[B3LYP-D4/C-PCM] the transition state in the aqueous cleavage of the Ge-H bond of GeH3-H by HF with H3O⁺, 3 further explicit waters, etchant at 1 mol/L, its parts already together, direct path with no adduct; at this point: Ge-F forms, Ge-H breaks and 3 H transfers: Ge–H distance to the leaving group = 1.770 Å, abs(ν_imag) = 887 cm-1, Ge···F distance for the bond being formed = 2.121 Å, bond angle between the attacking and departing groups = 178 deg